DFT results

Q: What does DFT (r2SCAN) give for tetragonal Cu$_{4}$InSc$_{5}$ [P4/mmm]?
A: The absorptive part of the interband relative permittivity at 0.5 eV is 58, the absorptive part of the interband relative permittivity at 0.75 eV is 23, the absorptive part of the interband relative permittivity at 1 eV is 13, the absorptive part of the interband relative permittivity at 1.25 eV is 11, the absorptive part of the interband relative permittivity at 1.5 eV is 11 and the absorptive part of the interband relative permittivity at 2 eV is 9.9.

Task: estimate the DFT (r2SCAN) result for cubic CuInMnNi [F$\bar{4}$3m].
Answer: absorptive part of the interband relative permittivity at 3 eV 11 and absorptive part of the interband relative permittivity at 5 eV 7.7

Q: What does DFT (r2SCAN) give for Fe3Co5 [Im-3m]?
A: The absorptive part of the interband relative permittivity at 3 eV is 19 and the absorptive part of the interband relative permittivity at 5 eV is 4.6.

Q: What does DFT (r2SCAN) give for monoclinic In$_{2}$Pd$_{2}$Sr [C2/m]?
A: The absorptive part of the interband relative permittivity at 3 eV is 5.8 and the absorptive part of the interband relative permittivity at 5 eV is 4.5.

Task: estimate the DFT (r2SCAN) result for hexagonal CaSn$_{6}$Sr [P$\bar{6}$m2].
Answer: absorptive part of the interband relative permittivity at 3 eV 14 and absorptive part of the interband relative permittivity at 5 eV 5.2

Task: estimate the DFT (r2SCAN) result for orthorhombic Ir$_{5}$Nb$_{2}$Ru [Pbam].
Answer: absorptive part of the interband relative permittivity at 0.5 eV 39, absorptive part of the interband relative permittivity at 0.75 eV 36, absorptive part of the interband relative permittivity at 1 eV 41, absorptive part of the interband relative permittivity at 1.25 eV 38, absorptive part of the interband relative permittivity at 1.5 eV 27 and absorptive part of the interband relative permittivity at 2 eV 41

Q: What does DFT (r2SCAN) give for tetragonal InNi$_{5}$Te [P4/mmm]?
A: The absorptive part of the interband relative permittivity at 3 eV is 7.8 and the absorptive part of the interband relative permittivity at 5 eV is 7.3.

Q: What does DFT (r2SCAN) give for orthorhombic CoIrLa$_{4}$ [Cmmm]?
A: The absorptive part of the interband relative permittivity at 3 eV is 11 and the absorptive part of the interband relative permittivity at 5 eV is 5.4.